{"formula": "K2Cu2STe", "sg": "Amm2, No. 38", "xc": "r2SCAN", "remark": "doubtful", "orientationally averaged effective hole mass (harmonic average) [mₑ]": 0.547}